First-principles data

At the band alignment (HSE06, as a correction to r2SCAN+rVV10) level, the (110) surface of Mg3ZnTe4 (space group P-43m) (against: water) shows a CBM energy above the H⁺/H₂ level at pH 7 (HSE06) of 0.65 eV, a VBM offset below the O₂/H₂O redox level at pH 7 (HSE06) of 0.94 eV and a minimum HSE06 band-edge margin of the lowest-energy surface for straddling the water redox potentials at neutral pH of 0.65 eV.
At the band alignment (HSE06, as a correction to r2SCAN+rVV10) level, the (001) face of SiAsSe (space group #52) (against: water) shows a CBM energy above the H⁺/H₂ level at pH 7 (HSE06) of 0.68 eV, a VBM offset below the O₂/H₂O redox level at pH 7 (HSE06) of 0.70 eV and a minimum HSE06 band-edge margin of the lowest-energy surface for straddling the water redox potentials at neutral pH of 0.68 eV.
At the band alignment (HSE06, as a correction to r2SCAN+rVV10) level, the (001) face of WCs2S4 (space group #62) (against: water) shows a CBM energy above the H⁺/H₂ level at pH 7 (HSE06) of 1.52 eV, a VBM offset below the O₂/H₂O redox level at pH 7 (HSE06) of 0.26 eV and a minimum HSE06 band-edge margin of the lowest-energy surface for straddling the water redox potentials at neutral pH of 0.26 eV.
According to band alignment (HSE06, as a correction to r2SCAN+rVV10), the (001) face of SnPb2O4 (space group #55) (atoms: as cut, against: water) has a CBM energy above the H⁺/H₂ level at pH 7 (HSE06) of 1.44 eV, a VBM offset below the O₂/H₂O redox level at pH 7 (HSE06) of 0.47 eV and a lower of the HSE06 driving forces for hydrogen and oxygen evolution at pH 7 of 0.47 eV.
According to band alignment (HSE06, as a correction to r2SCAN), the (131) face of In2ScNa3S6 (space group #12) (against: water) has a CBM energy above the H⁺/H₂ level at pH 7 (HSE06) of 0.86 eV, a VBM offset below the O₂/H₂O redox level at pH 7 (HSE06) of 0.78 eV and a lower of the HSE06 driving forces for hydrogen and oxygen evolution at pH 7 of 0.78 eV.
At the band alignment (HSE06, as a correction to r2SCAN+rVV10) level, the (111) surface of BaSrZnTeO6 (space group P42/nnm) shows a CBM energy above the H⁺/H₂ level at pH 7 (HSE06) of 1.17 eV, a VBM offset below the O₂/H₂O redox level at pH 7 (HSE06) of 0.61 eV and a minimum HSE06 band-edge margin of the lowest-energy surface for straddling the water redox potentials at neutral pH of 0.61 eV.
At the band alignment (HSE06, as a correction to r2SCAN+rVV10) level, the (010) face of Al2MgSiP4 (space group #31) (against: water) (remark: about 0.3 eV more on a face of like energy) shows a CBM energy above the H⁺/H₂ level at pH 7 (HSE06) of 0.47 eV.